| Crystal | Symmetry | Case | Method | Remark | Surface energy [J/m2] |
|---|---|---|---|---|---|
| Hf6GaN3(30-1) slab | P2_1/m | - | r2SCAN | - | 1.8 |
| MgCr3N4 | Pm-3m | (210) surface | r2SCAN | - | 2.0 |
| InCsO2(0001) slab | R-3m | - | r2SCAN | - | 0.3 |
| WCd7As16 | I222 | (110) surface | r²SCAN+rVV10 | perhaps lowered by a distortion | 0.6 |
| V12PtMg5O36(1-10) slab | P-1 | - | r2SCAN | - | 0.8 |
| Ta2NbCo3Si3 | Imm2 | (130) surface, no spin | r2SCAN | - | 3.0 |
| ZnCu2SrSe3(120) slab | Pnma | - | r2SCAN | perhaps lowered by a distortion | 0.4 |
| Co2BiSbS2(10-2) slab | P2_1 | without spin polarization | r²SCAN+rVV10 | - | 1.2 |
| Th3TeO8(010) slab | Cm | - | r²SCAN+rVV10 | - | 1.2 |
| AlCuPt4(001) slab | Cm | - | r2SCAN | - | 1.3 |
| In17CuSb6S36(100) slab | Pm | - | r2SCAN | perhaps lowered by a distortion | 0.3 |
| Zr6CuAu2 | P-62m | (11-21) surface | r2SCAN | - | 1.6 |
| PtLu2Si3(21-31) slab | P6/mmm | - | r2SCAN | - | 1.5 |
| K2NiF4-type SRO214(001) slab | - | - | r2SCAN | - | 0.8 |
| Sn3Ac(100) slab | I4/mmm | - | r2SCAN | - | 0.5 |
| Pd3Nb(30-31) slab | P6_3/mmc | - | r2SCAN | - | 2.0 |
| Ni4YSi(100) slab | Cmmm | without spin polarization | r2SCAN | - | 2.1 |
| Nd3Ni6Si2 | Im-3m | (110) surface, no spin | r2SCAN | - | 1.4 |
| KPa3O8 | R-3m | (0001) surface | r²SCAN+rVV10 | - | 0.2 |
| Re4Mo2V3N8(010) slab | Pmn2_1 | - | r2SCAN | - | 2.4 |
| Zn4CuBa4Cs2Ge4Si25(001) slab | I-4 | - | r2SCAN | - | 0.9 |
| RuPtP8F24(102) slab | Amm2 | - | r²SCAN+rVV10 | perhaps lowered by a distortion | 0.1 |
| Rh3ErSi2(011) slab | Imma | - | r2SCAN | - | 2.1 |
| Ga3Ni4Y2(011) slab | Cmce | without spin polarization | r2SCAN | - | 1.5 |